First-principles data

We ran r²SCAN+rVV10 on the reaction Si2H5* + H* → SiH2* + SiH4(g) (elimination from an adsorbed fragment; the group's SiH3 leaves with the other site's H, and its Si atom bonds to that site) at the two atoms of one dimer (Ge-Si2H5 and Ge-H) on otherwise H-covered Ge(001)-2×1 (2.56 nm² cell) and found that its length of the new Si-Ge bond in the product is 2.36 Å.